HSE06 predicts that Mn on Ga's site next to a vacancy of N in wurtzite GaN in P63mc (charge -1, spin 2, about C1 symmetry, nucleus: Mn with 3 N at 2.10 to 2.14 Å, part of the defect and with the most spin) (remark: transition-metal guests' couplings missed their lab check; may be spin-contaminated; the orbital term is left out, and may be large) has an isotropic hyperfine constant a of ⁵⁵Mn of -116 MHz and a ⁵⁵Mn anisotropic hyperfine coupling b (A∥ = a + 2b) of 9.99 MHz.

PBEsol on HSE06 geometries predicts that a Mn-for-Hf substitution (MnHf) in zircon-type hafnium silicate (charge -1, spin 2, about C2v symmetry, nucleus: Mn with 6 O at 1.97 to 2.22 Å, part of the defect and with the most spin) (remark: transition-metal guests' couplings missed their lab check; the orbital term is left out, and may be large) has an isotropic hyperfine constant a of ⁵⁵Mn of -133 MHz and a ⁵⁵Mn anisotropic hyperfine coupling b (A∥ = a + 2b) of -28.6 MHz.

HSE06 gives the Ga-Mn pair (Ga_Si–Mn_i) in diamond cubic silicon (charge 0, spin 2, about Cs symmetry, nucleus: Mn with 9 Si at 2.45 to 2.80 Å and 1 Ga at 2.49 Å, part of the defect and with the most spin) (remark: transition-metal guests' couplings missed their lab check; the orbital term is left out, and may be large) an isotropic hyperfine constant a of ⁵⁵Mn of -110 MHz and a ⁵⁵Mn anisotropic hyperfine coupling b (A∥ = a + 2b) of -10.0 MHz.

HSE06 predicts that a Mn-for-Zr substitution (MnZr) in m-zirconia (charge -2, spin 5/2, about C1 symmetry, nucleus: Mn with 7 O at 2.09 to 2.45 Å, part of the defect and with the most spin) (remark: transition-metal guests' couplings missed their lab check; the orbital term is left out, and may be large) has an isotropic hyperfine constant a of ⁵⁵Mn of -168 MHz and a ⁵⁵Mn anisotropic hyperfine coupling b (A∥ = a + 2b) of -0.77 MHz.